Simulation summary

crystal & symmetry & theory & remark & net moment [μB/atom] \\
\hline
NaBa$_{2}$Pt & No. 166 & DFT-r2SCAN & - & 0.0 \\
ThTiBr$_{4}$Cl$_{4}$ & No. 82 & r2SCAN+rVV10 & - & 0.0 \\
Li6BeO4 & Fd-3m & DFT-r2SCAN & - & 0.0 \\
TaBe$_{2}$ & No. 227 & DFT-r2SCAN & - & 0.0 \\
La2CuTaN4 & P4/mmm & DFT-r2SCAN & - & 0.0 \\
Tl$_{3}$WO$_{3}$F$_{3}$ & No. 146 & DFT-r2SCAN & - & 0.0 \\
CsCl$_{2}$F$_{7}$ & No. 12 & DFT-HSE06 & - & 0.0 \\
LaVO$_{4}$ & No. 14 & r2SCAN+rVV10 & - & 0.0 \\
Pb$_{2}$Ta$_{2}$O$_{7}$ & No. 36 & DFT-HSE06 & - & 0.0 \\
LiBe$_{2}$BS$_{4}$ & No. 31 & DFT-PBEsol & - & 0.0 \\
BaZnAlI$_{7}$ & No. 1 & r2SCAN+rVV10 & - & 0.0 \\
Ti$_{2}$Nb$_{12}$Cu & No. 139 & DFT-r2SCAN & - & 0.0 \\
ZnBe(CN$_{2}$)$_{2}$ & No. 8 & DFT-r2SCAN & - & 0.0 \\
Li$_{2}$Ge$_{2}$O$_{5}$ & No. 12 & DFT-r2SCAN & - & 0.0 \\
NaZnNi2O4 & C2/m & DFT-r2SCAN & the magnetic order is undecided & 0.1 \\
YCuCl$_{4}$ & No. 88 & r2SCAN+D4 & - & 0.0 \\